First-principles data

1. K2MgSnTe4 (I-42m, tetragonal), 300 K: r2SCAN+rVV10 grain-interior phonon thermal conductivity parallel to a at 100 nm grain size 0.65 W/m·K, lattice contribution to the thermal conductivity along b within one grain of size 100 nm 0.65 W/m·K, phonon thermal conductivity in the c direction inside one 100 nm grain 1.5 W/m·K
2. Ca3YRhO6 (R-3c, rhombohedral), 600 K: r²SCAN grain-interior phonon thermal conductivity parallel to a at 100 nm grain size 1.5 W/m·K, lattice contribution to the thermal conductivity along b within one grain of size 100 nm 1.5 W/m·K, phonon thermal conductivity in the c direction inside one 100 nm grain 2.7 W/m·K